Crystal, Space group, Functional, Modulus of elasticity in shear [GPa], Tensile modulus [GPa], expt.
zinc-blende beryllium oxide, -, r²SCAN, 166, 399, "BeO (P63mc): shear modulus = 143 GPa (density 2.84 g/cm3, not fully dense), Young's modulus = 310 GPa (ceramic, 98% BeO)"
magnesium selenide, P4_222, r²SCAN, 15, 37, -
SnIr6ScB, F-43m, r²SCAN, 135, 348, -
Ti2ReO6, P21/c, r²SCAN, 105, 271, -